Calculated properties

compound	system	theory	remark	result
self-trapped holes (a peroxide at charge +2) in amorphous InGaZnO4 of low density (5.53 g/cm³)	on atoms within a few Å of an O site at the top of the valence band, originally bonded to Zn at 1.89 Å, Zn at 1.91 Å, In at 2.13 Å	HSE06 hybrid DFT	a learned potential made the glass; not checked against measurements, and a related check on crystals missed; one site in one model	(0/+2) level's depth below the conduction band minimum 1.79 eV; (0/+2) level relative to the valence band maximum 0.58 eV
interstitial hydrogen in amorphous gallium zinc oxide (Ga:Zn = 1:5)	sample-averaged	DD-PBE0	a learned potential made the glass; not checked against measurements; some of its traps are shallow in r2SCAN, and may ionise in a larger cell	E_CBM − ε(+1/-1), each charge state in its own ground-state site -0.02 eV
an O vacancy in amorphous In-Ga oxide (In:Ga = 1:5)	180-atom sample no. 7	HSE06 hybrid DFT	a learned potential made the glass; not checked against measurements; the RPA puts such levels lower in energy	E_CBM − ε(+2/0), each charge state in its own ground-state site 0.01 eV
nitrogen substituting for oxygen in amorphous indium gallium zinc oxide (In:Ga:Zn = 4:2:3)	3-fold O site, pre-defect bonds to In of 2.07/2.10/2.17 Å	HSE06 hybrid DFT	a learned potential made the glass; not checked against measurements, and a related check on crystals missed; the RPA puts such levels lower in energy; one site in one model	(−1/+1) level's depth below the conduction band minimum 0.46 eV
interstitial oxygen in amorphous indium zinc oxide (In:Zn = 1:1)	at a site where it rests at charge 0 as a peroxide ion, with O bonded to Zn at 1.99 Å, Zn at 2.16 Å, In at 2.21 Å, and O bonded to Zn at 2.12 Å, Zn at 2.19 Å, In at 2.30 Å	HSE06 hybrid DFT	a learned potential made the glass; not checked against measurements, and a related check on crystals missed; the RPA puts such levels lower in energy; one site in one model	(−2/0) level's depth below the conduction band minimum 0.54 eV
amorphous gallium zinc oxide (5:1 Ga:Zn) with one O replaced by F	3-fold O site, pre-defect bonds to Ga of 1.81/1.87/1.96 Å	DD-PBE0	a learned potential made the glass; not checked against measurements; one site in one model; includes a lasting rearrangement of the glass	(−1/+1) level's depth below the conduction band minimum 0.43 eV
N on O's site in amorphous In-Ga oxide (In:Ga = 2:1)	at an O site originally bonded to Ga at 1.83 Å, In at 2.03 Å, In at 2.11 Å	r2SCAN meta-GGA	a learned potential made the glass; not checked against measurements, and a related check on crystals missed; a single hole may be bound too weakly; one site in one model	(0/+1) level's depth below the conduction band minimum 0.58 eV; (−1/0) level's depth below the conduction band minimum 0.18 eV; (0/+1) level relative to the valence band maximum 0.95 eV; (−1/0) level relative to the valence band maximum 1.36 eV
H interstitial in amorphous In-Ga-Zn-O (In:Ga:Zn = 2:3:1)	averaged over sites	HSE06 (relaxed in HSE06)	a learned potential made the glass; not checked against measurements; the RPA puts such levels lower in energy; some of its traps are shallow in r2SCAN, and may ionise in a larger cell	(−1/+1) level's depth below the conduction band minimum -0.58 eV; CTL (+1/-1) depth from the CBM, including any downhill hop at each charge -0.57 eV